DFT results

At the RPBE on r2SCAN+rVV10 geometries level, an Nb atom adsorbed on free-standing graphene containing a divacancy with 4 N-for-C substitutions around its edge (remark: the same calculation in r2SCAN+rVV10 missed its lab check) shows a −ΔE$_{ads}$ at the most stable site, relative to the free atom of 7.00 eV, a saddle-point energy for permeation relative to the free atom of -6.08 eV, a relative energy of the deepest site (zero: adatom on pristine sheet) of -6.27 eV and a transition-state energy for passing through the sheet, relative to an adatom on the pristine sheet of -5.35 eV. At the ωB97M-V//ωB97X-D3(BJ) level, the homogeneous gas reaction TaI$_{5}$ + SiF$_{2}$ → Ta(SiF$_{2}$I)I$_{4}$ (bond insertion) (remark: this method missed its lab check on transition metals' reaction enthalpies; the bond is only partly broken in the product) shows a 298 K reaction enthalpy of -115.4 kJ/mol, a Gibbs free energy of reaction at 100 °C and 1 bar of -49.7 kJ/mol, a Gibbs free energy of reaction at 200 °C and 1 bar of -31.6 kJ/mol, a Gibbs free energy of reaction at 300 °C and 1 bar of -13.6 kJ/mol and a Gibbs free energy of reaction at 400 °C and 1 bar of 4.3 kJ/mol. At the rev-vdW-DF2 level, BO adsorbed on Si-terminated tetragonal WSi2(112) shows a shortest B–Si bond length between adsorbate and surface of 2.06 angstrom, a shortest B–W bond length between adsorbate and surface of 2.17 angstrom, a shortest O–Si bond length between adsorbate and surface of 1.76 angstrom and an intra-adsorbate B–O bond length of 1.35 angstrom. According to PBEsol on r2SCAN+rVV10 geometries, a free-standing (110) film of 6 cation layers cut from tetragonal (P42/nmc) ZrO2 (indexed on a 3.6 × 3.6 × 5.2 Å cell, 1×2 cell, bare, held to its symmetry) (remark: not checked against measurements) has a polymorph energy of the bulk from which the slab was cut, measured from the monoclinic (P21/c) bulk of 78.7 meV per cation. According to transition-state theory on optB88-vdW//r2SCAN+rVV10, the reaction RuO4 → RuO4* (in which the surface's Si-N bond parts) at a full inhibitor layer of benzotriazole (bound by benzotriazole + NH2* → C6H4N3* + NH3; 3.4 per nm²), less one molecule per cell, on a-Si$_{3}$N$_{4}$ with 4.3 NH$_{2}$/nm² and 4.3 NH/nm² (lateral cell area 1.16 nm², under 10 Pa of gas) (remark: not checked against measurements; from a constrained structure, not a true saddle; its edge-sharing tetrahedra may be unusually reactive; one patch of a glass that a learned potential made; the slab has a lower form; with estimated vibrations) has a log k (base 10, k in s⁻¹) for the surface reaction from the adsorbed state at 250 °C of -32.5. At the transition-state theory on optB88-vdW//r2SCAN+rVV10 level, the reaction Al(iBu)3 → AlC4H9* + C4H9* + C4H9* (in which further bonds part too; Al(iBu)3 = triisobutylaluminium) on clean ruthenium (0001) surface (lateral cell area 1.57 nm², under 10 Pa of gas) (remark: r2SCAN+rVV10 missed its lab check on sticking probabilities; an upper limit; no saddle was found) shows a decadic logarithm of the reaction probability per incident molecule at 250 °C of 0.0. At the harmonic transition-state theory on optB88-vdW//rev-vdW-DF2 level, the dissociation of adsorbed ZnCl into adsorbed Zn and Cl on W(110) (remark: the same calculation in rev-vdW-DF2 missed its lab check on barriers; the saddle is mainly another motion than the bond's breaking) shows a log10 of the forward rate constant in s⁻¹ at 200 °C of 11.9, a log10 of the forward rate constant in s⁻¹ at 300 °C of 12.0, a log10 of the forward rate constant in s⁻¹ at 400 °C of 12.0 and a log10 of the reverse reaction rate per site in s⁻¹ at unit coverages and 300 °C of 8.4. According to DFT-PBEsol, S replacing Cu in khatyrkite (CuAl$_{2}$) (remark: not checked against measurements) has a lowest principal elastic dipole moment (positive sign: defect expands the lattice) of 2.5 eV, an intermediate principal elastic dipole component (sign convention: positive = expansive) of 3.2 eV and a P$_{1}$ (elastic dipole principal values ordered P$_{1}$ ≥ P$_{2}$ ≥ P$_{3}$, positive for dilatation of the crystal) of 9.3 eV. According to HSE06 on r2SCAN+rVV10 geometries, cation-codoped polar orthorhombic ZrO$_{2}$ containing In (3.12% of cation sites) and Nb (3.12% of cation sites) (zero stress, one Zr$_{30}$InNbO$_{64}$ SQS supercell, coherent switching path through the t-phase) (remark: not checked against measurements) has a ΔE$_{sw}$ (switching barrier) of 37.3 meV per formula unit. According to B2GP-PLYP-D3(BJ)//ωB97X-D3(BJ), gaseous MnBr (name: manganese monobromide) (remark: the quintet is spin-contaminated, so the true gap may differ much) has a ΔE$_{elec}$ (quintet minus septet) of 0.52 eV. According to r2SCAN+rVV10, the reaction Cl* + Si2H6 → SiH3* + SiH3Cl on Si(100)-(2×1), with one Cl on each dimer atom (1.18 nm² cell) (remark: this method missed its lab check on barriers; a higher saddle may lie on the way; the saddle covers only part of the step) has a ΔE‡ relative to the separated reactants of 2.14 eV. At the rev-vdW-DF2 level, CH3N(CH2)CH2CN(CH3)CH3 adsorbed on Co(0001) shows a shortest C–Co bond length between adsorbate and surface of 1.93 angstrom, a shortest N–Co bond length between adsorbate and surface of 2.01 angstrom, a r$_{max}$(C–N), adsorbate-internal bonds of 1.49 angstrom and an adsorbate C–C bond length of 1.52 angstrom. At the DFT (r2SCAN) level, the Zr-H pair (Zr$_{Al}$–H$_{i}$) in alpha-Al$_{2}$O$_{3}$ (charge -1, C3 symmetry, atom: the defect's H, with 1 Al, 1 Zr and 2 O as neighbours) shows a highest single-atom vibrational wavenumber with all other atoms frozen of 2304 cm^-1, a ν̃_E (intermediate-stiffness axis, all other atoms fixed) of 1168 cm^-1 and a lowest principal Einstein frequency of the atom with the rest of the lattice held fixed of 1157 cm^-1. According to r2SCAN+rVV10, the reaction N-H* + Hf(NEtMe)4 → N-Hf(NEtMe)3* + HNEtMe (first ligand exchange) on SiO$_{2}$(101) (α-cristobalite, 4.9 NH$_{2}$/nm²) (1.63 nm² surface cell) (remark: this method missed its lab check on barriers; the surface is metastable, as it has a lower form) has an activation barrier relative to the adsorbed state of 0.57 eV, a ΔE$_{TS}$ with reactants at infinite separation as reference of -0.40 eV, an activation energy of the reverse reaction starting from the adsorbed products of 0.56 eV and an energetic span δE, max(E$_{j}$ − E$_{i}$) with state j after state i, desorption included of 0.57 eV. At the r2SCAN ΔSCF level, the Si-O pair (Si$_{Y}$–O$_{i}$) in cubic Y$_{2}$O$_{3}$ (space group Ia-3) (charge +1, on the Y site with 6 O at 2.25 to 2.33 Å, atom: O with 1 O at 1.47 Å, 1 Si at 1.75 Å and 2 Y at 2.62 to 2.82 Å, part of the defect) (remark: such values missed their lab check) shows an O 1s core-level binding energy shift from the defect-free crystal of 3.83 eV, an initial-state contribution to the O 1s core-level shift relative to the perfect crystal of 3.51 eV and a screening contribution to the O 1s binding-energy shift with respect to the pristine crystal of 0.32 eV. According to DFT-PBEsol, the impurity-diffusion jump of one rhenium atom into a neighboring copper vacancy in Cu (space group Fm-3m) (2.53 Å hop along (0, 0.5, 0.5) in fractional coordinates) (remark: not checked against measurements; not relaxed in its magnetic state) has an energy barrier E$_{b}$ of 1.12 eV.